Task: estimate the B2GP-PLYP-D3(BJ)//ωB97X-D3(BJ) result for the gas-phase dissociative electron attachment e⁻ + SiCl3(OPh) → SiCl3 + OPh⁻ (remark: not checked against measurements).
Answer: thermochemical threshold energy at 0 K 1.98 eV

Task: estimate the CCSD(T)//ωB97X-D3(BJ) result for the gas-phase dissociative ionization e⁻ + GeMe2(NH2) → GeMe(NH2)⁺ + CH3 + 2 e⁻ (remark: not checked against measurements).
Answer: thermochemical threshold energy at 0 K 9.69 eV

Task: estimate the B2GP-PLYP-D3(BJ)//ωB97X-D3(BJ) result for electron ionization of gaseous ZnCl<sub>2</sub>(OH<sub>2</sub>) with neutral loss of ZnCl<sub>2</sub> to leave H<sub>2</sub>O⁺ and 2 free electrons (remark: not checked against measurements).
Answer: thermochemical threshold energy at 0 K 13.02 eV

Task: estimate the r2SCAN-D4//ωB97X-D3(BJ) result for the electron-induced heterolytic cleavage HfHCl<sub>3</sub> → HfHCl<sub>2</sub>⁺ + Cl⁻ in the gas phase (remark: not checked against measurements).
Answer: thermochemical threshold energy at 0 K 9.44 eV

Task: estimate the PBE0-D3(BJ)//ωB97X-D3(BJ) result for the gas-phase dissociative ionization e⁻ + Ru(allyl)(CO)2 → Ru(CO)2 + allyl⁺ + 2 e⁻ (remark: not checked against measurements).
Answer: thermochemical threshold energy at 0 K 11.33 eV

Task: estimate the PBE0-D3(BJ)//ωB97X-D3(BJ) result for the electron-induced heterolytic cleavage MoO<sub>2</sub>H → Mo(O)H⁺ + O⁻ in the gas phase (remark: not checked against measurements).
Answer: thermochemical threshold energy at 0 K 12.84 eV

Task: estimate the ωB97M-V//ωB97X-D3(BJ) result for the gas-phase dissociative ionization e⁻ + NiO(OH) → Ni(OH)⁺ + O + 2 e⁻ (remark: not checked against measurements).
Answer: thermochemical threshold energy at 0 K 12.04 eV

Task: estimate the CCSD(T)//ωB97X-D3(BJ) result for the fragmentation of an isolated MoF(OH) molecule into MoF⁻ and OH upon electron attachment (remark: not checked against measurements; a ground state's spin is unsure).
Answer: thermochemical threshold energy at 0 K 3.29 eV

Task: estimate the r2SCAN-D4//ωB97X-D3(BJ) result for the gas-phase dissociative ionization e⁻ + HfF3Cl → HfF3⁺ + Cl + 2 e⁻ (remark: not checked against measurements).
Answer: thermochemical threshold energy at 0 K 13.36 eV

Task: estimate the CCSD(T)//ωB97X-D3(BJ) result for the gas-phase ion-pair formation e⁻ + MoMe(CO)2 → Mo(CO)2⁺ + CH3⁻ + e⁻ (remark: not checked against measurements; some of this molecule's thresholds have a large triples correction).
Answer: thermochemical threshold energy at 0 K 9.33 eV

Q: What does r2SCAN-D4//ωB97X-D3(BJ) give for the process ZrF(NH<sub>2</sub>)(g) + e⁻ → Zr(NH<sub>2</sub>)(g) + F⁺(g) + 2e⁻ (remark: not checked against measurements; a ground state's spin is unsure)?
A: The thermochemical threshold energy at 0 K is 24.39 eV.

Q: What does r2SCAN-D4//ωB97X-D3(BJ) give for the gas-phase dissociative electron attachment e⁻ + 1-C6H12 → CH2CHCH2CH2 + C2H5⁻ (parent molecule: 1-hexene) (remark: not checked against measurements)?
A: The thermochemical threshold energy at 0 K is 3.76 eV.